transition-state theory with Eckart tunneling on PW6B95-D3(BJ)//ωB97X-D3(BJ) run on gas-phase protolysis Cu(dmap)2 + (CH3)2NNH2 → Cu(CH3N(CH3)NH)(dmap) + Hdmap, Hdmap: 1-dimethylamino-2-propanol, dmap: 1-dimethylamino-2-propoxide (remark: the same calculation in ωB97M-V missed its lab check on rates) finished: log10 of the bimolecular rate constant in cm³/(molecule·s) at 100 °C (high-pressure limit) = -19.9, log10 of the bimolecular rate constant in cm³/(molecule·s) at 200 °C (high-pressure limit) = -19.1, log10 of the bimolecular rate constant in cm³/(molecule·s) at 300 °C (high-pressure limit) = -18.6, log10 of the bimolecular rate constant in cm³/(molecule·s) at 400 °C (high-pressure limit) = -18.3
r²SCAN run on ruthenium (#194), substitutional antimony atom (remark: not checked against measurements) finished: Sb defect formation energy (reference: elemental bulk Sb) = 0.75 eV
DD-RSH-CAM run on PZT 50/50 (#160), palladium atom occupying a titanium lattice site finished: d_min(Pd–O), q = 0 = 1.98 Å, off-center distance of the Pd dopant, charge state 0 = 0.17 Å, d_min(Pd–O), q = -2 = 2.15 Å, off-center distance of the Pd dopant, charge state -2 = 0.07 Å, d_min(Pd–O), q = -3 = 2.02 Å, off-center distance of the Pd dopant, charge state -3 = 1.01 Å
rev-vdW-DF2 run on decomposition of CCHCHCHCC* into CCCHCHCC* and H* over Si/Ti-terminated TiSi2(131) in the C54 phase (lattice constants ordered a < b < c) (remark: not checked against measurements) finished: ΔEr (each adsorbed species calculated separately) = 0.30 eV
r²SCAN run on trinickel silicide (#221), cadmium diffusing by the vacancy mechanism, on Ni's site, paired with a vacancy of Ni finished: Q_Bader(Cd), lowest-energy state = 0.20 e, local magnetic moment on Cd in the most stable configuration = 0 μ_B, relaxation volume in the lowest-energy state = 6.1 Å3, shortest Cd–Ni interatomic distance in the most stable configuration = 2.46 Å, shortest Cd–Si interatomic distance in the most stable configuration = 2.56 Å
detailed balance with unit sticking on optB88-vdW//rev-vdW-DF2 run on Al/Ru-terminated RuAl(110) with adsorbed AlH(CH3)2 (remark: the same calculation in rev-vdW-DF2 missed its lab check on binding energies; some starts fell apart, so it may be short-lived) finished: log10 of the rate constant for desorption in s⁻¹ at 200 °C = -10.2, log10 of the rate constant for desorption in s⁻¹ at 300 °C = -5.3, log10 of the rate constant for desorption in s⁻¹ at 400 °C = -2.0
HSE run on C_i near the SiO2/4H-SiC(1-100) interface, 1.2 Å into the amorphous SiO2 from interface 2, bonded to 1 C + 3 Si at charge +2, bonded to 4 Si at charge -2 (remark: one site in one model; includes a wider rearrangement of the stack; the defect moves or rebonds away from this site; not converged with the cell's size; this method missed its lab check) finished: effective correlation energy U_eff at charge state 0 = 0.50 eV, effective correlation energy U_eff at charge state -1 = 1.40 eV
r2SCAN+rVV10 run on MoCl5 on the 2×1 reconstructed Ge(100) surface terminated by one H per dimer atom, coverage 0.78 per nm², intact (remark: not checked against measurements; the gap nearly closes, so it's sensitive to the cell and method) finished: electronic adsorption energy ΔE_ads, exothermic negative = -0.92 eV
r2SCAN+rVV10 on r2SCAN geometries run on an extra Au atom in hydrogenated amorphous silicon nitride (SiN:H) with 20% H, mean over cells' lowest sites (remark: not checked against measurements; the glass is a bond-switching model; the guest binds to a flaw of the glass in some cells; inside a band) finished: ε(+/3+) − Ev = -0.11 eV
r2SCAN+rVV10 run on Hf0.5Zr0.5O2:Gd (Pca2₁, 12.5% cation-site substitution, 3.12% of O sites vacant for charge balance), (001) film at -2% biaxial strain, one quasi-random Hf14Zr14Gd4O62 cell, uniform polarization reversal with oxygen crossing the cation planes, through Pbcm finished: average anion displacement relative to the cations = 0.773 Å, path-averaged effective charge of an anion = -1.97 e
DD-PBE0 + transition-state theory with r2SCAN prefactors run on interstitial H in amorphous In-Sn-Zn-O with an In:Sn:Zn atomic ratio of 4:1:1, 150-atom sample no. 2 (remark: a learned potential made the glass; the activation energy is too high, to judge by measurements on In-Ga-Zn oxides) finished: log10 D (cm²/s) at 100 °C, q = +1 = -16.6, log10 D (cm²/s) at 200 °C, q = +1 = -13.4, log10 D (cm²/s) at 300 °C, q = +1 = -11.3, log10 D (cm²/s) at 400 °C, q = +1 = -9.9
PBEsol on rescaled r2SCAN geometries run on tantalum nitride (#187), free-standing 1.3 nm thick (0001) film, 9 atomic layers, both faces Ta-terminated, with 6.7 N atoms/nm² adsorbed in an ordered layer on the top face, 300 K, current along [11-20] (remark: not checked against measurements; a slightly lower magnetic state may exist) finished: conductance per unit width in the ballistic limit = 7.93 G₀/nm, ballistic conductance normalised to cross-sectional area = 0.475 ×10¹⁵ S/m², (G_bal/A)/(G_bal/A)_bulk = 10.2, relative conductivity σ/σ_bulk (constant-τ approximation, same τ for both) = 9.39
r²SCAN run on 4H-silicon carbide, chlorine atom occupying a carbon lattice site adjacent to a vacancy on the silicon sublattice, on the hexagonal site of C and the quasi-cubic site of Si, net spin 2 μB at charge +1 and 1 μB at charge 0 (remark: the spin is unsure; such values missed their lab check) finished: emission bandwidth at 0 K for electron capture by a center of charge +1 = 0.31 eV, PL FWHM (0 K, hole capture, initial charge 0) = 0.34 eV
HSE06 on r2SCAN geometries run on amorphous Ga2O3, Ga atom (bonded to 4 O at 1.79 to 1.91 Å), defect-free, quenched sample 6 (remark: such values missed their lab check; a learned potential made the glass; the sign means little, as η is near 1) finished: ⁷¹Ga quadrupole coupling C_Q (eQV_zz/h) = -20.6 MHz
GGA-PBEsol run on isolated Au adatom on Al(100) (remark: the same calculation in r2SCAN+rVV10 missed its lab check on metal adatoms) finished: adatom binding energy relative to the free atom (negative = bound) = -4.491 eV
RPBE at r2SCAN's lattice run on zinc-blende GaP (F-43m), Si on Ga's site next to interstitial H, charge 0, C3v symmetry finished: bond length r(Si–H) at the defect centre (64-site cell, one-point Brillouin-zone sampling) = 1.549 Å
RPBE//rev-vdW-DF2 run on reaction Co(tmeda)Cl2(g) + 2/3 NH3(g) → Co(s) + CH3N(CH3)CHCHN(CH3)CH3(g) + H2(g) + 1/3 N2(g) + 2 HCl(g), tmeda: tetramethylethylenediamine (remark: this method missed its lab check, putting depositions too far uphill) finished: ZPE-uncorrected reaction energy (electronic energies only) = 1.92 eV, reaction free energy at 200 °C with each gas at 1 bar = -0.32 eV, reaction free energy at 300 °C with each gas at 1 bar = -0.68 eV, reaction free energy at 400 °C with each gas at 1 bar = -1.05 eV
optB88-vdW//rev-vdW-DF2 run on reaction NiCp2(g) + 3 SiH2Cl2(g) → NiSi(s) + 2 CpH(g) + 2 SiHCl3(g) + H2(g) (remark: this method missed its lab check, putting depositions too far uphill) finished: ZPE-uncorrected reaction energy (electronic energies only) = -2.01 eV, reaction free energy at 200 °C with each gas at 1 bar = -2.40 eV, reaction free energy at 300 °C with each gas at 1 bar = -2.49 eV, reaction free energy at 400 °C with each gas at 1 bar = -2.59 eV
HSE run on Ga-site Fe with added H close to the a-SiO2/a-InGaZnO4 interface, 2.6 Å into the amorphous InGaZnO4 from interface 1 (remark: one site in one model; one charge is only metastable; the glass itself may hold the carrier; not checked against measurements) finished: (+1/0) charge transition level above the VBM of amorphous InGaZnO4 = 3.13 eV
HSE run on ordered Mg0.5Zn0.5Se (#115), interstitial potassium, an ordered alloy, with the pure elements as reservoirs (remark: a lower state may be missing; not checked against measurements) finished: midgap formation energy = 1.11 eV, q minimizing the formation energy E_f(q) at EF = Eg/2 above the VBM = 1 e, formation energy at the VBM for charge state +1 = -0.36 eV, formation energy at the VBM for charge state 0 = 2.31 eV
r2SCAN+rVV10 run on α-cristobalite SiO2(101) with 4.9 single silanols per nm², reaction O-Ga(NMe2)2* + NH3 → O-Ga(NH2)(NMe2)* + HNMe2 (co-reactant's ligand exchange; following O-H* + Ga(NMe2)3 → O-Ga(NMe2)2* + HNMe2; the grafted Ga is bonded to one O and one OH of the surface), 1.63 nm² cell (remark: includes a rearrangement of the surface) finished: vibrational zero-point contribution to the adsorption energy ΔE_ads in the pre-reaction complex = 0.13 eV
harmonic transition-state theory on rev-vdW-DF2 run on adsorbed SiH4 → adsorbed SiH3 + adsorbed H on Co/Si-terminated CoSi(100) bearing 3.2 Me-amd ligands per nm², 1.56 nm² cell, Me-amd: N,N'-dimethylacetamidinate (remark: this method missed its lab check on clean surfaces' barriers; the layer rearranges into a lower form than its reference; the layer has a lower arrangement that the search missed) finished: log10 of the reverse rate constant in s⁻¹ at 300 °C, per site at unit coverages = 8.0
r²SCAN run on amorphous In-Ga-Zn-O (In:Ga:Zn = 1:3:2), O atom (bonded to 1 In and 2 Zn; to 1 In, 1 Ga and 1 Zn without the defect; 2.55 Å from the defect) at an O vacancy (charge +2; the missing O was bonded to 1 In, 1 Ga and 2 Zn; nearest metals Ga at 2.0 Å, Zn at 2.1 Å, Zn at 2.5 Å, In at 2.7 Å and Ga at 3.5 Å) (remark: such values missed their lab check; a learned potential made the glass; includes a lasting rearrangement of the glass; the sign means little, as η is near 1) finished: ¹⁷O NMR quadrupolar coupling parameter C_Q = 0.96 MHz, asymmetry parameter of the nuclear quadrupole interaction = 0.99
r2SCAN+rVV10 run on AlN(10-10) fully covered with Al–NH2 and N–H groups (one adsorbate per top-layer Al or N), band of the Hf-N stretch of N bonded to two C and Hf (mixed with the rock of CH3 bonded to N; rock of CH3 bonded to C; one mode per cell) at the reacting site after the step N-H* + Hf(NEtMe)4 → N-Hf(NEtMe)3* + HNEtMe, 0.9 nm² cell (remark: the product may have lower forms) finished: mean length of the bonds involved in the stretch = 2.097 Å
r2SCAN molecular dynamics run on free sheet of graphene, one impact of a neutral 50 eV Ar atom, incident at 75° from the normal, on a line that passes 1.77 Å from C at the top and 1.39 Å from C at the top, slab at 0 K, depths below the host's highest atom, negative above it (remark: one trajectory, not a mean) finished: slab kinetic energy at 0.8 fs = 0.00 eV, slab kinetic energy at 5 fs = 0.00 eV, slab kinetic energy at 9.2 fs = 0.00 eV, slab kinetic energy at 13.4 fs = 0.00 eV, slab kinetic energy at 17.6 fs = 0.00 eV, slab kinetic energy at 21.8 fs = 0.01 eV
HISS run on a Ga dangling bond (backed by three N) with Zn in place of the Ga near the interface of SiO2 on the polar faces of Al0.25Ga0.75N, 0.6 Å into the Al0.25Ga0.75N from interface 1, the metal face, (0001), of Al0.25Ga0.75N against SiO2 (remark: one site in one model; shallow levels aren't counted) finished: charge state stable throughout the band gap of Al0.25Ga0.75N = 0.00 e
r2SCAN ΔSCF on r2SCAN+rVV10 geometries run on hydroxylated monoclinic HfO2(-111) surface (2.3 terminal OH/nm², 2.3 bridging OH/nm²), F atom (in F3S; bonded to S; F-S 1.70 Å) of reacted SF4 (split into F3S (on O) and F (on Hf)), coverage 0.76 per nm² (remark: its lab check passed, but had no case like this; other products may be lower) finished: F 1s core-level binding energy (CLBE, from the surface's pre-adsorption vacuum level, aligned to one measured peak) = 689.93 eV
DD-r2SCAN run on gallium arsenide, interstitial rhodium, net spin 1 μB at charge 0 and 0 μB at charge -1 (remark: such values missed their lab check) finished: E(q = 0, Req of q = -1) − E(q = 0, Req of q = 0) = 0.32 eV, E(q = -1, Req of q = 0) − E(q = -1, Req of q = -1) = 0.47 eV
PBEsol on r2SCAN geometries run on ruthenium monosilicide (#221), dissolved Ge, rich limits set by the pure elements or spontaneous vacancies, ignoring other compounds (remark: the same calculation in r2SCAN missed its lab check; may not be converged with the cell's size; this route is in doubt) finished: Q (V_Ru mechanism, equilibrium, Ru-rich, from the most stable site) = 8.54 eV, activation energy for Ru-vacancy-mediated diffusion at equilibrium under Si-rich conditions, referenced to the most stable site = 5.78 eV
ωB97M-V/SMD//B3LYP-D4 run on aqueous-phase attack of the H2PO4⁻ ion that cleaves the Si–N bond of Si(OH)3-NHSi(OH)3 (a cluster representing silicon nitride), 3 further explicit waters, etchant at 1 mol/L, associative path (remark: this method missed its lab check) finished: E_elec(RC) rel. to isolated reactants = -80.2 kJ/mol, electronic energy of transition state 1 (silicon–oxygen bond formation) referenced to the infinitely separated reactants = -35.3 kJ/mol, electronic energy of the intermediate adduct with respect to the isolated reactants = -80.0 kJ/mol, electronic energy of the second saddle point (Si-N breaking) relative to the separated-reactant asymptote = -65.4 kJ/mol, electronic energy ΔE of the product complex referenced to the free reactants = -113.8 kJ/mol
TASK run on Ga_Si near the Si3N4/Al0.25Ga0.75N heterointerface on the polar faces, 2.8 Å into the amorphous Si3N4 from interface 2, the N face, (000-1), of Al0.25Ga0.75N against Si3N4, at a site bonded to 4 N (remark: one site in one model; one charge is only metastable; not converged with the cell's size; the same calculation in HSE06 missed its lab check) finished: (-1/-2) charge transition level above the VBM of Al0.25Ga0.75N = 4.82 eV, (-2/-3) charge transition level above the VBM of Al0.25Ga0.75N = 4.03 eV
GGA-PBEsol run on isolated Na adatom on Cu(110) (remark: the same calculation in r2SCAN+rVV10 missed its lab check on barriers) finished: adatom migration barrier for hopping in the most favourable direction = 0.055 eV, Ed (hopping, second easiest direction) = 0.405 eV, surface exchange barrier = 0.786 eV